DFT results

* (2×1) Si(100) with F on every dimer atom, one each, etch step (*Si)2(*SiF)GeF + HF(g) → (*Si)2GeF2 + *SiHF (HF breaking the Ge-Si dimer bond; Ge in place of the reacting Si atom), lateral cell area of 1.18 nm²: r2SCAN+rVV10 (remark: this method missed its lab check on barriers) activation energy E_a, referenced to the adsorbed state 1.63 eV, energy of the TS referenced to the separated reactants 1.15 eV, reverse activation energy 1.96 eV
* silanol-terminated alpha-quartz SiO2 (0001) surface, 9.7 OH nm⁻², all geminal, etch step (*O)2Si(OH)2 + HF(g) → (*O)2SiF(OH) + H2O(g) (HF replacing OH), lateral cell area of 1.44 nm²: RPBE//r2SCAN+rVV10 (remark: r2SCAN+rVV10 missed its lab check on barriers) activation energy E_a, referenced to the adsorbed state 1.21 eV, energy of the TS referenced to the separated reactants 0.92 eV, activation energy of the reverse reaction, measured from the adsorbed products 1.33 eV